Simulation summary

Crystal; Method; Pt Hirshfeld charge (product) [e]
gas-phase oxidative-addition pathway from Pt(CH2CHCH2)2 + GeH4 to PtH(CH2CHCH2)2(GeH3); ωB97X-D3(BJ); 0.35